First-principles data

We ran ωB97M-V//r2SCAN+rVV10 on the reaction O-H* + B2H6 → O-BH2* + BH3* + H2 (with further changes of bonds) on OH-terminated amorphous SiO<sub>2</sub> (4.1 OH nm⁻²) (1.45 nm² supercell) (remark: r2SCAN+rVV10 missed its lab check on barriers; one patch of a glass that a learned potential made; other bonds change too; the slab has a lower form) and found that its activation barrier relative to the adsorbed state is 0.98 eV and its E<sub>TS</sub> − E(separated reactants) is 0.56 eV.
When the etch step *WCl5 + *Cl → WCl6(g) (the W is an adatom, and takes Cl from the terrace) on W(110) + 5.3 Cl nm⁻² (terrace) (1.13 nm² surface cell) is calculated with rev-vdW-DF2//r2SCAN+rVV10 (remark: not checked against measurements; a higher saddle may lie on the way), the energy barrier from the start of the reaction path is 2.78 eV, the reverse activation barrier relative to the adsorbed products is 0.06 eV and the overall activation barrier including product desorption (maximum energy increase from any state to a subsequent one) is 5.62 eV.